First-principles data

DFT (r2SCAN) run on B1 CeS finished: Hill-averaged Poisson ratio = 0.244, polycrystalline longitudinal sound velocity = 5.141 km s⁻¹, aggregate shear-wave velocity V_S = 2.990 km s⁻¹, Debye characteristic temperature from elastic data = 347.4 K
PBE+D3(BJ) run on MoSSe (space group P6̄m2, No. 187), applied [112̄0]–[11̄00] shear of +2.25% finished: mean NN distance = 2.456 Å, d_min(Se–first shell) = 2.506 Å, longest Se bond length in the first coordination shell = 2.522 Å
MACE-MPA-0 (machine-learned potential) run on Na2MgCd (space group P63/mmc), +3% uniaxial strain along [1-100] finished: E_strained − E_unstrained = 1.879 meV per atom, uniaxial stress σ (positive in tension) = 0.665 GPa
DFT (r2SCAN) run on MoTe₄Br, freestanding sheet, uniaxially strained in-plane by +2%, normal to a shortest lattice vector finished: calculated minimum vertical band gap = 1.349 eV